Within PET-OMAD-S (machine-learned potential), Al9In3Ru4 (space group P2/m, No. 10) (remark: doubtful: the cell and its end members may not have kept one structure) is found to have a mixing enthalpy with respect to P42/mnm RuIn3 and P42/mnm RuAl3 of 30.88 meV/atom.